{"compound": "Pt3TeS2Se3", "space_group": "P3m1", "method": "HSE06+D3(BJ)", "remark": "doubtful: it relaxed to a cell whose proportions differ from the given one's by over 8%", "formation energy from the elements [eV per atom]": -0.46}
{"compound": "rhombohedral Be2 Cd2 Hg1 S5", "space_group": "No. 160", "method": "TPSS", "remark": "doubtful: it includes the strain energy of another functional's geometry", "formation energy from the elements [eV per atom]": -0.55}
{"compound": "PbSnSSe", "space_group": "R-3m", "method": "SOGGA", "remark": "doubtful: it includes the strain energy of another functional's geometry", "formation energy from the elements [eV per atom]": -0.47}
{"compound": "monoclinic Ga1 In3 P2 Sb2", "space_group": "No. 5", "method": "HSE06 hybrid DFT", "formation energy from the elements [eV per atom]": -0.27}
{"compound": "tetragonal Mo4 N4 Zr1", "space_group": "No. 87", "method": "TM", "remark": "doubtful: it includes the strain energy of another functional's geometry", "formation energy from the elements [eV per atom]": -0.57}
{"compound": "cubic Cr1 Fe4 Pd1", "space_group": "No. 216", "method": "r2SCAN meta-GGA", "formation energy from the elements [eV per atom]": 0.24}
{"compound": "cubic Ag3 O4 Sb1", "space_group": "No. 218", "method": "TM", "formation energy from the elements [eV per atom]": -0.59}
{"compound": "NaPt2Se3", "space_group": "R-3m", "method": "r2SCAN+D3(BJ)", "formation energy from the elements [eV per atom]": -0.65}
{"compound": "trigonal Au1 Ba2 Zn1", "space_group": "No. 156", "method": "DFT (PBEsol)", "formation energy from the elements [eV per atom]": -0.28}
{"compound": "orthorhombic Hf2 N1 Ta1", "space_group": "No. 65", "method": "optB86b-vdW", "formation energy from the elements [eV per atom]": -0.86}
{"compound": "rhombohedral Pb4 S1 Te3", "space_group": "No. 166", "method": "DFT-LDA", "formation energy from the elements [eV per atom]": -0.42}
{"compound": "rhombohedral H2 Pd1 Sr1", "space_group": "No. 166", "method": "PET-OMat-S (machine-learned potential)", "formation energy from the elements [eV per atom]": -0.51}